## hydroxylated monoclinic ZrO2(-111), with 4.5 bridging OH per nm², surface Zr atom (bonded to 6 O, and to N of the adsorbate; 1.5 Å below the adsorbate-free surface's top heavy atom) beside the adsorbed product of the step O-Zr(C5H5)(NMe2)2* + H2O → O-Zr(C5H5)(NMe2)(OH)* + HNMe2 (earlier: ZrCp(NMe2)3 binds at O-H and loses NMe2 as HNMe2), coverage 0.75 per nm²
r2SCAN ΔSCF on r2SCAN+rVV10 geometries results
remark: its lab check passed, but had no case like this; its calibration, in a metal, may not carry over; the product may have lower forms; less sure for a transition metal in a compound
Zr 3d5/2 XPS binding energy referred to the vacuum level of the surface before adsorption and calibrated to a single measured peak: 186.05 eV